Computed values

HSE06 on r2SCAN geometries gives an O atom (bonded to 2 In and 1 Zn at 1.93 to 2.15 Å) in low-density amorphous structure of InGaZnO4 at 5.24 grams per cubic centimetre (defect-free, melt-quenched sample 3) (remark: such values missed their lab check; a learned potential made the glass) a ¹⁷O quadrupolar coupling constant C_Q of 4.80 MHz.
DFT-r2SCAN predicts that an O atom (bonded to 3 In; 3.36 Å from the defect) at interstitial H (charge -1; as H on metal; nearest metals In at 1.9 Å, In at 2.0 Å, In at 3.2 Å, In at 3.4 Å and In at 3.5 Å) in amorphous In-Ga-O with In:Ga = 3:1 (remark: such values missed their lab check; a learned potential made the glass; usually not the lowest form at this charge) has a ¹⁷O quadrupolar coupling constant C_Q of 5.09 MHz and a η_Q of 0.45.
LAK on r2SCAN geometries gives an O atom (bonded to 1 In and 3 Zn; 2.73 Å from the defect) at an O vacancy (charge +2; the missing O was bonded to 1 In and 3 Zn; nearest metals Zn at 1.9 Å, In at 2.1 Å, Zn at 2.2 Å, Zn at 3.1 Å and Zn at 3.2 Å) in amorphous In-Zn oxide (In:Zn = 1:1) (remark: such values missed their lab check; a learned potential made the glass) a ¹⁷O quadrupolar coupling constant C_Q of 2.71 MHz.
LAK on r2SCAN geometries predicts that an O atom (bonded to 2 In, 1 Ga and 1 Zn; 2.62 Å from the defect) at interstitial H (charge +1; as a hydroxyl; nearest metals Ga at 2.5 Å, Zn at 2.6 Å, In at 2.7 Å, In at 2.9 Å and In at 3.1 Å) in amorphous In-Ga-Zn oxide (In:Ga:Zn = 3:1:1) (remark: such values missed their lab check; a learned potential made the glass) has a ¹⁷O quadrupolar coupling constant C_Q of -2.86 MHz.
LAK on r2SCAN geometries predicts that an O atom (bonded to 3 Ga; 3.83 Å from the defect) at interstitial H (charge -1; as a hydroxyl; nearest metals Ga at 2.4 Å, Ga at 2.7 Å, In at 2.7 Å, Ga at 2.9 Å and Ga at 3.6 Å) in amorphous In-Ga-O with In:Ga = 1:5 (remark: such values missed their lab check; a learned potential made the glass; metals trap two of the electrons, and in HSE06 such forms are almost never as stable as charge +1; includes a lasting rearrangement of the glass) has a ¹⁷O quadrupolar coupling constant C_Q of 5.22 MHz.
HSE06 on r2SCAN geometries predicts that an O atom (bonded to 2 In, 1 Ga and 1 Zn; 3.01 Å from the defect) at interstitial H (charge -1; as a hydroxyl; nearest metals In at 2.6 Å, In at 2.7 Å, In at 2.7 Å, Zn at 2.8 Å and Ga at 2.9 Å) in amorphous 5:1:6 indium-gallium-zinc oxide (remark: such values missed their lab check; a learned potential made the glass; metals trap two of the electrons, and in HSE06 such forms are almost never as stable as charge +1; includes a lasting rearrangement of the glass) has a ¹⁷O quadrupolar coupling constant C_Q of 3.08 MHz.
LAK on r2SCAN geometries predicts that an O atom (bonded to 1 Ga and 2 Zn; 3.14 Å from the defect) at interstitial H (charge +1; as a hydroxyl; nearest metals Ga at 2.4 Å, Zn at 2.5 Å, Zn at 2.5 Å, Zn at 2.6 Å and Zn at 2.8 Å) in amorphous Ga-Zn-O with Ga:Zn = 1:2 (remark: such values missed their lab check; a learned potential made the glass; includes a lasting rearrangement of the glass) has a ¹⁷O quadrupolar coupling constant C_Q of 4.33 MHz.
HSE06 on r2SCAN geometries gives an O atom (bonded to 1 In and 2 Zn; 3.77 Å from the defect) at interstitial H (charge +1; as a hydroxyl; nearest metals Ga at 2.4 Å, Zn at 2.6 Å, In at 2.7 Å, Ga at 2.8 Å and In at 2.9 Å) in amorphous In-Ga-Zn oxide (In:Ga:Zn = 2:2:1) (remark: such values missed their lab check; a learned potential made the glass) a ¹⁷O quadrupolar coupling constant C_Q of 4.96 MHz.
LAK on r2SCAN geometries predicts that an O atom (bonded to 2 In and 1 Ga; 2.92 Å from the defect) at an O vacancy holding one H (charge +1; as H on metal; the missing O was bonded to 2 In, 1 Ga and 1 Zn; nearest metals Zn at 1.8 Å, In at 2.0 Å, In at 2.1 Å, Ga at 2.8 Å and Ga at 3.5 Å) in amorphous 3:1:2 indium-gallium-zinc oxide (remark: such values missed their lab check; a learned potential made the glass) has a ¹⁷O quadrupolar coupling constant C_Q of 4.28 MHz.
LAK on r2SCAN geometries predicts that an O atom (bonded to 1 In, 1 Ga and 2 Zn; 3.67 Å from the defect) at interstitial H (charge -1; as a hydroxyl; nearest metals In at 2.6 Å, In at 2.6 Å, Zn at 2.7 Å, In at 2.8 Å and In at 2.8 Å) in amorphous 4:1:1 indium-gallium-zinc oxide (remark: such values missed their lab check; a learned potential made the glass; metals trap two of the electrons, and in HSE06 such forms are almost never as stable as charge +1) has a ¹⁷O quadrupolar coupling constant C_Q of -2.74 MHz.
HSE06 on r2SCAN geometries predicts that an O atom (bonded to 2 In, 1 Ga and 1 Zn; 2.95 Å from the defect) at an O vacancy holding one H (charge +1; as H on metal; the missing O was bonded to 2 In and 2 Zn; nearest metals Zn at 1.8 Å, Zn at 1.9 Å, In at 2.0 Å, In at 2.6 Å and In at 3.7 Å) in amorphous 4:2:3 indium-gallium-zinc oxide (remark: such values missed their lab check; a learned potential made the glass) has a ¹⁷O quadrupolar coupling constant C_Q of -2.44 MHz.
HSE06 on r2SCAN geometries gives an O atom (bonded to 1 In, 1 Ga and 2 Zn; 2.52 Å from the defect) at an O vacancy holding two H (charge +2; as one H on metal and a hydroxyl; the missing O was bonded to 1 Ga and 3 Zn; nearest metals Ga at 1.7 Å, Zn at 2.0 Å, Zn at 2.1 Å, Zn at 2.4 Å and Ga at 3.3 Å) in amorphous 1:3:6 indium-gallium-zinc oxide (remark: such values missed their lab check; a learned potential made the glass; includes a lasting rearrangement of the glass) a ¹⁷O quadrupolar coupling constant C_Q of 4.01 MHz.
LAK on r2SCAN geometries predicts that an O atom (bonded to 3 Ga; 2.55 Å from the defect) at interstitial H (charge -1; as H on metal; nearest metals Ga at 1.6 Å, Ga at 2.5 Å, Ga at 2.8 Å, Ga at 3.0 Å and Ga at 3.3 Å) in amorphous Ga-Zn-O with Ga:Zn = 5:1 (remark: such values missed their lab check; a learned potential made the glass; usually not the lowest form at this charge) has a ¹⁷O quadrupolar coupling constant C_Q of 4.49 MHz.
DFT-r2SCAN predicts that an O atom (bonded to 1 In and 2 Ga; 3.50 Å from the defect) at interstitial H (charge -1; as a hydroxyl; nearest metals Zn at 2.5 Å, Zn at 2.5 Å, Zn at 2.5 Å, Ga at 3.2 Å and Ga at 3.2 Å) in amorphous 1:2:1 indium-gallium-zinc oxide (remark: such values missed their lab check; a learned potential made the glass; metals trap two of the electrons, and in HSE06 such forms are almost never as stable as charge +1; includes a lasting rearrangement of the glass) has a ¹⁷O quadrupolar coupling constant C_Q of 6.45 MHz and a η_Q of 0.38.
DFT-r2SCAN predicts that an O atom (bonded to 2 Ga and 2 Zn; 2.83 Å from the defect) at an O vacancy (charge 0; the missing O was bonded to 1 Ga and 3 Zn; nearest metals Ga at 1.6 Å, Zn at 1.8 Å, Zn at 2.5 Å, Zn at 2.7 Å and Ga at 3.6 Å) in amorphous Ga-Zn-O with Ga:Zn = 1:1 (remark: such values missed their lab check; a learned potential made the glass) has a ¹⁷O quadrupolar coupling constant C_Q of 3.59 MHz and a η_Q of 0.79.
DFT-r2SCAN predicts that an O atom (bonded to 2 Ga and 2 Zn; 3.61 Å from the defect) at interstitial H (charge -1; as H on metal; nearest metals Ga at 1.6 Å, Ga at 2.9 Å, Ga at 3.1 Å, In at 3.2 Å and In at 3.2 Å) in amorphous 1:4:1 indium-gallium-zinc oxide (remark: such values missed their lab check; a learned potential made the glass; usually not the lowest form at this charge; includes a lasting rearrangement of the glass) has a ¹⁷O quadrupolar coupling constant C_Q of -2.45 MHz and a η_Q of 0.51.